At the PBEsol level, an iron-for-ruthenium substitution in BaLaNiRuO6 (I-4, tetragonal) (1 out of 4) (remark: doubtful: the moment doesn't fit the electron count, so bands are partly filled on this k-mesh) shows a density of states within about 0.4 eV of the Fermi level of 0.379 states/eV per atom, a spin polarisation near the Fermi level of 2.97 %, a net spin moment of the cell of 19.4 μB and a largest spin moment on one atom of 2.506 μB.
According to r2SCAN+SOC, ErFe2Si2 (I4/mmm, tetragonal) has a density of states within about 0.4 eV of the Fermi level of 1.040 states/eV per atom, a largest spin moment on one atom of 2.838 μB and a largest orbital moment on one atom, in size of 1.034 μB.
According to PBEsol, Ag6GaSn (P4/mmm) (remark: doubtful) has a density of states within about 0.4 eV of the Fermi level of 0.283 states/eV per atom.
According to HSE06, FeCo5Al6 (Cmmm) has a density of states within about 0.4 eV of the Fermi level of 0.143 states/eV per atom.
According to r²SCAN, a zirconium-for-hafnium substitution in HfPdCuGa (F-43m, cubic) (1 out of 8) has a density of states within about 0.4 eV of the Fermi level of 0.353 states/eV per atom.
According to HSE06, Ca substituting for Bi in La2BiO2 (I4/mmm) (1 in 5) has a density of states within about 0.4 eV of the Fermi level of 0.030 states/eV per atom.
According to WC, neutral carbon on the nitrogen site (next to 2 Cr and 4 Ti) in Ti4CrCN4 (C2/m, monoclinic) (30-atom supercell) (remark: not the ground state) has a density of states within about 0.4 eV of the Fermi level of 0.412 states/eV per atom, a spin polarisation near the Fermi level of 3.43 %, a net spin moment of the cell of 4.559 μB and a largest spin moment on one atom of 2.040 μB.
At the SG4 level, P substituting for C (site 2 of 2) in W4C3 (I4/mmm) (1 in 15) shows a density of states within about 0.4 eV of the Fermi level of 0.428 states/eV per atom.
At the r2SCAN+D3(BJ) level, an iridium-for-ruthenium substitution in Sc4Ru2PdGa (R-3m, rhombohedral) (1 out of 8) shows a density of states within about 0.4 eV of the Fermi level of 0.459 states/eV per atom.
According to HSE12, Pd2AsTe (P2_1/c, monoclinic) has a density of states within about 0.4 eV of the Fermi level of 0.343 states/eV per atom.
According to PBEsol, Sr4Cu3NiGe2Si2 (Fmm2) has a density of states within about 0.4 eV of the Fermi level of 0.575 states/eV per atom.
According to PBEsol, a neutral Cu-on-Pt antisite in Pt2CuIn (I4/mmm) (32-atom cell) has a density of states within about 0.4 eV of the Fermi level of 0.285 states/eV per atom.
At the N12 level, an aluminum-for-cobalt substitution in B2 CoGa (1 out of 16) shows a density of states within about 0.4 eV of the Fermi level of 0.551 states/eV per atom, a spin polarisation near the Fermi level of 12.06 %, a net spin moment of the cell of 4.284 μB and a largest spin moment on one atom of 0.407 μB.
According to PBEsol, PtNiRu2 (P4mm, tetragonal) (remark: doubtful) has a density of states within about 0.4 eV of the Fermi level of 1.167 states/eV per atom.
According to PBEsol, MnCoPdNi (P42/mmc) has a density of states within about 0.4 eV of the Fermi level of 1.285 states/eV per atom, a spin polarisation near the Fermi level of -3.09 % and a largest spin moment on one atom of 3.125 μB.
At the HSE06 level, BaRh3B2 (P6/mmm, hexagonal) shows a density of states within about 0.4 eV of the Fermi level of 0.206 states/eV per atom.